Computed values

When Sn5NiY3 [P-62m] is calculated with PBEsol (remark: without LO-TO splitting), the highest Γ-point phonon frequency is 176 cm⁻¹. We ran PBEsol on AlIrNbLi [F-43m] (remark: without LO-TO splitting) and found that its highest Γ-point phonon frequency is 451 cm⁻¹. When In2Pt5 [Cccm] is calculated with PBEsol (remark: without LO-TO splitting), the highest Γ-point phonon frequency is 198 cm⁻¹. When Ag2Pd5La [I4/mmm] is calculated with MACE-MPA-0 (machine-learned potential) (remark: without LO-TO splitting), the highest Γ-point phonon frequency is 152 cm⁻¹. We ran PBEsol on ordered Ba0.5Ca0.5As [P-6m2] (remark: without LO-TO splitting) and found that its highest Γ-point phonon frequency is 224 cm⁻¹. When SnIn6Ba2 [P-3m1] is calculated with PET-OMat-S (machine-learned potential) (remark: without LO-TO splitting), the highest Γ-point phonon frequency is 123 cm⁻¹. We ran PBEsol on Ti3Zr3GeSi2 [P-62m] (remark: without LO-TO splitting) and found that its highest Γ-point phonon frequency is 351 cm⁻¹. When BaMn2PAs [I4mm] is calculated with PBEsol (remark: without LO-TO splitting), the highest Γ-point phonon frequency is 382 cm⁻¹.